r²SCAN+D3(BJ) run on V2Sn2S3Se5 (Cm), 2D sheet, 1 layer (remark: doubtful) finished: ΔEf = -0.6 eV per atom
TM run on BiRhBr6 (C2) (remark: doubtful: it includes the strain energy of another functional's geometry) finished: ΔEf = -0.8 eV per atom